DFT results

an Ta atom occupying an Ni site in amorphous Ni60Nb40 (mean value over the sites sampled) was studied in RPBE on r2SCAN geometries (remark: not checked against measurements; a learned potential made the glass; only 2 sites gave a value), where its site-substitution energy against elemental bulk Ta and Ni equals 0.98 eV. Within r2SCAN, an Pt atom occupying an W site in amorphous Ta40W35Si25 (mean value over the sites sampled) (remark: not checked against measurements; a learned potential made the glass; only 2 sites gave a value) is found to have a site-substitution energy against elemental bulk Pt and W of -1.18 eV. Within RPBE on rescaled rev-vdW-DF2 geometries, one Hf solute atom at a substitutional site 1.7 Å under the FM Ni(100) surface (remark: the same calculation in rev-vdW-DF2 missed its lab check on pure metals) is found to have an E_sub (Hf from Hf(s), Ni to FM Ni(s)) of -1.31 eV and a solute segregation energy (zero at the corresponding site 5.2 Å deep, negative where this site is more stable) of -0.16 eV. Within r2SCAN+rVV10 on rescaled rev-vdW-DF2 geometries, scandium incorporated at one Si lattice site 2.5 Å beneath the Si-terminated (112) surface of WSi2 (tetragonal) (remark: the same calculation in rev-vdW-DF2 missed its lab check on pure metals) is found to have a substitutional formation energy E_form (Sc supplied by solid scandium, Si removed to solid silicon) of 0.83 eV and a solute segregation energy (zero at the corresponding site 4.4 Å deep, negative where this site is more stable) of -0.25 eV. Within RPBE on rescaled rev-vdW-DF2 geometries, substitutional Pd at the Ni site 0.2 Å below the Al/Ni-terminated NiAl(110) surface (remark: the same calculation in rev-vdW-DF2 missed its lab check on pure metals) is found to have an E_sub (Pd from Pd(s), Ni to FM Ni(s)) of -0.73 eV and a solute segregation energy (zero at the corresponding site 4.2 Å deep, negative where this site is more stable) of -0.52 eV. an B atom occupying an Ti site in amorphous Ti35Al15N50 (mean value over the sites sampled) was studied in PBEsol on r2SCAN geometries (remark: not checked against measurements; a learned potential made the glass), where its site-substitution energy against elemental bulk B and Ti equals 2.57 eV. Within r2SCAN+rVV10 on rescaled rev-vdW-DF2 geometries, Pd(100) with one Pd atom 3.9 Å below the surface replaced by Zr (remark: the same calculation in rev-vdW-DF2 missed its lab check on pure metals) is found to have a substitutional formation energy E_form (Zr supplied by solid zirconium, Pd removed to solid palladium) of -4.10 eV. Ga incorporated at one Si lattice site in the surface plane of NiSi(010) with mixed Ni–Si termination (crystal axes b, a, c in order of increasing length) was studied in r2SCAN+rVV10 on rescaled rev-vdW-DF2 geometries (remark: the same calculation in rev-vdW-DF2 missed its lab check on pure metals), where its formation energy of substitutional Ga at the Si site relative to GaH3(g) − 3/2 H2(g) and Si(s) equals -1.71 eV and its solute segregation energy (zero at the corresponding site 5.0 Å deep, negative where this site is more stable) equals -0.43 eV. Within r2SCAN, Ge on Ru's site in amorphous Ru70Ta30 (mean over sites) (remark: not checked against measurements; a learned potential made the glass) is found to have a site-substitution energy against elemental bulk Ge and Ru of -0.42 eV. Si-terminated Mo3Si(110) with one Mo atom 1.5 Å below the surface replaced by Ir was studied in RPBE on rescaled rev-vdW-DF2 geometries (remark: the same calculation in rev-vdW-DF2 missed its lab check on pure metals), where its substitutional formation energy E_form (Ir supplied by solid iridium, Mo removed to solid molybdenum) equals 0.37 eV and its solute segregation energy (zero at the corresponding site 4.1 Å deep, negative where this site is more stable) equals -0.31 eV. Within r2SCAN, Pd on Ru's site in amorphous Ru50Ti50 (mean over sites) (remark: not checked against measurements; a learned potential made the glass) is found to have a site-substitution energy against elemental bulk Pd and Ru of -0.13 eV. Within rev-vdW-DF2, substitutional Mo at the Ti site 3.1 Å below the Si/Ti-terminated TiSi(210) surface (b shortest, a longest axis (b < c < a)) (remark: this method missed its lab check on pure metals) is found to have a substitutional formation energy E_form (Mo supplied by solid molybdenum, Ti removed to solid titanium) of 0.84 eV and a solute segregation energy (zero at the corresponding site 5.1 Å deep, negative where this site is more stable) of -0.11 eV.